Calculated properties

According to DD-r²SCAN, fluorine at the nitrogen position next to germanium at the gallium position in GaN (gallium nitride) (total magnetization (μB): 1 for q = +2, 0 for q = +1) (remark: one charge is never the lowest (negative U); the pair isn't bound at some charges; from an extrapolated curve; such barriers missed their lab check, and real ones can be far lower) has a classical capture barrier from the configuration-coordinate curves (electron capture at charge +2) of 0.29 eV.
At the DFT (r2SCAN) level, carbon at the oxygen position next to lanthanum at the hafnium position in m-hafnium oxide (on O bonded to 3 Hf at 2.08 Å on average, magnetization 0 μB per cell at charge +3 and 1 μB per cell at charge +2) (remark: it has rearranged away from the named sites; from an extrapolated curve; such barriers missed their lab check, and real ones can be far lower) shows a classical capture barrier from the configuration-coordinate curves (electron capture at charge +3) of 0.49 eV.
At the hybrid DFT (HSE06) level, chromium at the hafnium position in ordered Hf0.5Zr0.5O2 (space group #7) (total magnetization (μB): 3 for q = -1, 4 for q = -2) (remark: such barriers missed their lab check, and real ones can be far lower) shows a classical capture barrier from the configuration-coordinate curves (electron capture at charge -1) of 0.00 eV and a Marcus capture barrier (electron capture at charge -1) of 0.00 eV.
At the HISS level, gold at the titanium position in rutile titanium dioxide (total magnetization (μB): 0 for q = -1, 1 for q = -2) (remark: depends on the cell's size; the host also self-traps holes; a lower state was found; such barriers missed their lab check, and real ones can be far lower) shows a classical capture barrier from the configuration-coordinate curves (hole capture at charge -2) of 0.51 eV and a Marcus capture barrier (hole capture at charge -2) of 0.51 eV.
According to hybrid DFT (HSE06), P on Si's site next to interstitial O in beta-Si3N4 (space group P63/m) (net spin 0 μB at charge +1 and 1 μB at charge 0, in a metastable form at charge 0) (remark: the pair isn't bound at some charges; the carrier changes its orbital on the way; from an extrapolated curve; such barriers missed their lab check, and real ones can be far lower) has a classical capture barrier from the configuration-coordinate curves (electron capture at charge +1) of 0.01 eV.
At the hybrid DFT (HSE06) level, gold at the indium position in bixbyite indium oxide (space group #206) (on In bonded to 6 O at 2.18 Å on average, magnetization 0 μB per cell at charge +2 and 1 μB per cell at charge +1) (remark: one charge is never the lowest (negative U); the carrier changes its orbital on the way; the host also self-traps holes; such barriers missed their lab check, and real ones can be far lower) shows a classical capture barrier from the configuration-coordinate curves (hole capture at charge +1) of 0.00 eV and a Marcus capture barrier (hole capture at charge +1) of 0.00 eV.
According to HISS, Ge on Al's site next to a vacancy of N in wurtzite AlN (space group P63mc) (net spin 0 μB at charge +2 and 1 μB at charge +1) (remark: from an extrapolated curve; such barriers missed their lab check, and real ones can be far lower) has a classical capture barrier from the configuration-coordinate curves (electron capture at charge +2) of 1.09 eV.
According to HISS, magnesium at the silicon position in 3C-silicon carbide (total magnetization (μB): 2 for q = 0, 1 for q = -1) (remark: from an extrapolated curve; such barriers missed their lab check, and real ones can be far lower) has a classical capture barrier from the configuration-coordinate curves (electron capture at charge 0) of 0.87 eV and a classical capture barrier from the configuration-coordinate curves (hole capture at charge -1) of 0.28 eV.
At the DD-r²SCAN level, lead at the zirconium position in monoclinic zirconia (space group #14) (total magnetization (μB): 1 for q = -1, 0 for q = -2) (remark: one charge is never the lowest (negative U); such barriers missed their lab check, and real ones can be far lower) shows a classical capture barrier from the configuration-coordinate curves (electron capture at charge -1) of 0.73 eV and a Marcus capture barrier (electron capture at charge -1) of 0.69 eV.
At the DFT (r2SCAN) level, lithium at the zinc position next to nitrogen at the oxygen position in InGaZnO4 (IGZO) (space group #10) (cation-ordered structure, O site coordinated by 2 Ga + 2 Zn (mean distance 2.03 Å), total magnetic moment 1 μB for q = -1 and 0 μB for q = -2) (remark: the pair isn't bound at some charges; one charge would lose its carrier to a band; such barriers missed their lab check, and real ones can be far lower) shows a classical capture barrier from the configuration-coordinate curves (electron capture at charge -1) of 0.47 eV, a Marcus capture barrier (electron capture at charge -1) of 0.42 eV and a Marcus capture barrier (hole capture at charge -2) of 0.13 eV.